First-principles data

We ran HSE06 hybrid DFT on Sr2TiAlO6 [Fm-3m, #225] and found that its volume is 11.4 Å³/atom.
We ran HSE06+BSE on SrThBr6 [R-3, #148] (+2% (0001) biaxial strain) (remark: doubtful) and found that its binding energy of the lowest direct exciton is 1.652 eV, its energy of the lowest bright exciton is 3.978 eV and its refractive index at 589 nm with excitons is 1.953.
We ran PET-OMat-S (machine-learned potential) on CdHgSeTe [Pm, #6] and found that its energy of formation is -0.35 eV/atom.
We ran DD-RSH-CAM on RhAl3S6 [R-3, #148] (under uniaxial strain of +1.6% in the [0001] direction) and found that its calculated smallest direct gap is 2.296 eV.
When Ba3Sc4O9 [R-3] (+1.5% biaxial strain in the (11-20) plane) is calculated with HSE06 hybrid DFT, the calculated smallest direct gap is 5.181 eV.
When In2GaAlSe4 [C2, #5] is calculated with HISS, the calculated band gap is 2.00 eV.
When Ga2Al2S2Te3Se [P1, #1] is calculated with HSE06 hybrid DFT (remark: doubtful: it includes the strain energy of another functional's geometry), the energy of mixing from GaAlSSe2 and GaAlSTe2 in the Cc structure is 9.876 meV/atom.
We ran rVV10 on Sn3SSe5 [P3m1, #156] (remark: without LO-TO splitting) and found that its top optical phonon is 280 cm-1.
When La2LuScO6 [P21/c] is calculated with DFT (PBEsol), the energy of formation is -3.57 eV/atom.
When P2OS2 [Cmc21] (on the lattice of As2OS2) is calculated with HISS, the calculated band gap is 1.73 eV.
When In3AlAs3Sb [Pm, #6] is calculated with mBJ, the calculated band gap is 0.33 eV.
We ran r2SCAN+D3(BJ) on ZrAuCl6 [P-1, #2] and found that its volume is 25.1 Å³/atom.
When TaMoRu2Au2 [Amm2] is calculated with r2SCAN meta-GGA, the density is 15.07 g/cm³, the mean distance to the nearest neighbour is 2.665 Å, the mean distance from Ta to its 14 nearest neighbours is 2.930 Å and the mean distance from Mo to its 14 nearest neighbours is 2.932 Å.
We ran r2SCAN meta-GGA on LaInSe3 [Pnma, #62] (in the unit cell of LaLuSe3) and found that its static permittivity is 28.5.
We ran PBEsol+D3 on BaSnF6 [R-3m, #166] (under uniaxial strain of +1% in the [11-20] direction) and found that its volume is 15.1 Å³/atom.
We ran MACE-MPA-0 (machine-learned potential) on Ti3Te [Cmcm] and found that its lowest optical phonon at the zone centre (negative if imaginary) is 59.43 cm⁻¹.
We ran DFT-LDA on Hf3TaC2N2 [P4/mmm] and found that its volume is 11.3 Å³/atom.
We ran r2SCAN meta-GGA on K3InI4 [I4/mmm, #139] (uniaxially strained by +3% along [100], zero transverse strain) and found that its mean electronic relative permittivity is 3.472 and its long-wavelength refractive index (mean over directions) is 1.863.
When ordered Hg0.8Zn0.2S [I-4m2, #119] (under uniaxial strain of +1% in the [100] direction) is calculated with PET-OMAD-S (machine-learned potential), the volume is 24.0 Å³/atom.
We ran HSE06 hybrid DFT on Cu3PTe4 [P-43m, #215] and found that its density of states within about 0.2 eV of the Fermi level is 0.198 states/eV per atom.
We ran SevenNet-0 (machine-learned potential) on WMoRu5Ir [Amm2, #38] and found that its energy of formation is -0.21 eV/atom.
We ran TASK on Sr2TeCl2 [P-3m1] and found that its mean electron mass is 0.54 m_e.
We ran DFT (PBEsol) on Ca2N2S [C2/c] and found that its energy of formation is -1.20 eV/atom.
We ran HISS on TiSnS4 [P3m1] and found that its calculated band gap is 1.63 eV.